First-principles data

1. Au₃Ag₇ (C2/m): OFR2 computed VBM–CBM gap 0.00 eV
2. Mg2Y2Cu (Ibam), (100) surface, 6.4 Å film: HSE06 computed VBM–CBM gap 0.00 eV
3. CaO₂ (C2/c), (010) surface, 7.1 Å film: HSE06 computed VBM–CBM gap 3.88 eV
4. Co₂BiO₆ (P3̄1m), (112̄0) surface, 7.3 Å film: PBEsol computed VBM–CBM gap 0.00 eV